First-principles data

tetragonal barium peroxide [I4/mmm, tetragonal], +1.5% strain along [001], no Poisson relaxation
functional: DFT-r2SCAN
average distance from each atom to its closest neighbor: 1.902 Å
longest Ba bond length in the first coordination shell: 2.795 Å

trigonal Sn3VS7Te [P3m1, trigonal], keeping the Sn3ZrS7Te lattice
functional: rVV10
average distance from each atom to its closest neighbor: 2.613 Å
mean distance d_avg of the 3 nearest atoms from the V site: 2.394 Å

monoclinic GaAl2B2N5 [Cm, monoclinic], under +3.6% shear between [001] and [010]
functional: DFT-HSE06
average distance from each atom to its closest neighbor: 1.669 Å
smallest first-neighbour distance of boron: 1.561 Å
longest B bond length in the first coordination shell: 1.761 Å

monoclinic Pt2P3N [P21, monoclinic], -4.5% strain along [010], no Poisson relaxation
functional: DFT-r2SCAN
average distance from each atom to its closest neighbor: 2.009 Å
smallest first-neighbour distance of platinum: 2.236 Å
longest Pt bond length in the first coordination shell: 2.400 Å

W2MoSi [Ama2], on the lattice of V2MoSi
functional: DFT-r2SCAN
average distance from each atom to its closest neighbor: 2.439 Å
mean distance d_avg of the 14 nearest atoms from the W site: 2.757 Å

rhombohedral CaLaPTe [R3m, rhombohedral], keeping the CaLaAsTe lattice
functional: DFT-r2SCAN
average distance from each atom to its closest neighbor: 3.065 Å
mean distance d_avg of the 6 nearest atoms from the P site: 3.021 Å

AgGaSe2O8 [C2/m], -3% biaxial strain in the (001) plane, other dimensions held
functional: DFT-r2SCAN
average distance from each atom to its closest neighbor: 1.722 Å
smallest first-neighbour distance of selenium: 1.608 Å
longest Se bond length in the first coordination shell: 1.659 Å

HfSnS2Se2 [Cm], -4.5% uniaxial strain along [001], other dimensions held
functional: r2SCAN+D3(BJ)
average distance from each atom to its closest neighbor: 2.565 Å
smallest first-neighbour distance of tin: 2.595 Å
longest Sn bond length in the first coordination shell: 2.647 Å

trigonal hafnium zirconium tin selenide Hf2ZrSnSe8 [P3m1, trigonal], under +3.6% shear between [11-20] and [0001]
functional: r2SCAN+D3(BJ)
average distance from each atom to its closest neighbor: 2.679 Å
smallest first-neighbour distance of tin: 2.690 Å
longest Sn bond length in the first coordination shell: 2.706 Å

trigonal Ba2SeH2 [P-3m1, trigonal], keeping the Sr2SeH2 lattice
functional: DFT-HSE06
average distance from each atom to its closest neighbor: 2.651 Å
mean distance d_avg of the 4 nearest atoms from the Ba site: 2.583 Å

hexagonal titanium carbide (TiC) [P-6m2, hexagonal], keeping the TiN lattice
functional: DFT-r2SCAN
average distance from each atom to its closest neighbor: 2.147 Å
mean distance d_avg of the 6 nearest atoms from the C site: 2.147 Å

orthorhombic calcium palladium arsenide Ca3PdAs4 [Immm, orthorhombic], keeping the Sr3PdAs4 lattice
functional: DFT-r2SCAN
average distance from each atom to its closest neighbor: 2.764 Å
average distance from the Ca site to its first coordination shell: 3.203 Å

tetragonal lutetium zirconium germanide LuZrGe [P4/nmm, tetragonal], keeping the ScZrGe lattice
functional: DFT-r2SCAN
average distance from each atom to its closest neighbor: 2.863 Å
mean distance d_avg of the 5 nearest atoms from the Lu site: 2.920 Å

AgCu2Sn2 [P-6m2], on the lattice of PdCu2Sn2
functional: DFT-r2SCAN
average distance from each atom to its closest neighbor: 2.555 Å
mean distance d_avg of the 11 nearest atoms from the Ag site: 2.766 Å

trigonal CdZn5S4Se2 [P3m1, trigonal], under +6.75% shear between [0001] and [11-20]
functional: DFT-r2SCAN
average distance from each atom to its closest neighbor: 2.361 Å
smallest first-neighbour distance of sulfur: 2.327 Å
longest S bond length in the first coordination shell: 2.500 Å

rhombohedral lead bismuth sulfide PbBi2S4 [R-3m, rhombohedral], keeping the CaBi2S4 lattice
functional: r2SCAN+rVV10
average distance from each atom to its closest neighbor: 2.807 Å
mean distance d_avg of the 6 nearest atoms from the Pb site: 2.927 Å

trigonal yttrium scandium gallium nitride Y3Sc2GaN6 [P3m1, trigonal], keeping the Y3Sc2InN6 lattice
functional: DFT-PBEsol
average distance from each atom to its closest neighbor: 2.330 Å
mean distance d_avg of the 6 nearest atoms from the Ga site: 2.261 Å

rhombohedral rubidium magnesium phosphide Rb4MgP2 [R-3m, rhombohedral], keeping the Rb4CdP2 lattice
functional: DFT-r2SCAN
average distance from each atom to its closest neighbor: 2.997 Å
mean distance d_avg of the 2 nearest atoms from the Mg site: 2.381 Å

tetragonal Rh-Pd compound RhPd5 [P4/mmm, tetragonal], (100) biaxial strain, ε_∥ = -3%, ε_⊥ = 0
functional: DFT-r2SCAN
average distance from each atom to its closest neighbor: 2.661 Å
smallest first-neighbour distance of palladium: 2.650 Å
longest Pd bond length in the first coordination shell: 2.754 Å

monoclinic lanthanum yttrium oxide LaYO4 [Cm, monoclinic], keeping the LuYO4 lattice
functional: DFT-r2SCAN
average distance from each atom to its closest neighbor: 1.957 Å
mean distance d_avg of the 7 nearest atoms from the La site: 2.364 Å

rhombohedral magnesium cyanamide (MgCN2) [R-3m, rhombohedral], under +1.5% shear between [11-20] and [1-100]
functional: DFT-r2SCAN
average distance from each atom to its closest neighbor: 1.464 Å
smallest first-neighbour distance of carbon: 1.223 Å
longest C bond length in the first coordination shell: 1.223 Å

Zr4Fe2Pd2Bi3Sb [C2], on the lattice of Zr4Fe2Ni2Bi3Sb
functional: DFT-HSE06
average distance from each atom to its closest neighbor: 2.603 Å
mean distance d_avg of the 8 nearest atoms from the Pd site: 2.707 Å

trigonal cobalt bismuth oxide CoBi2O6 [P-31m, trigonal]
functional: DFT-r2SCAN
remark: doubtful: two programs disagree under PBEsol
average distance from each atom to its closest neighbor: 2.119 Å
smallest first-neighbour distance of oxygen: 2.115 Å
longest O bond length in the first coordination shell: 2.131 Å

cadmium telluride (CdTe), +3% strain along [001], no Poisson relaxation
functional: DFT-r2SCAN
average distance from each atom to its closest neighbor: 2.869 Å
smallest first-neighbour distance of tellurium: 2.869 Å
longest Te bond length in the first coordination shell: 2.869 Å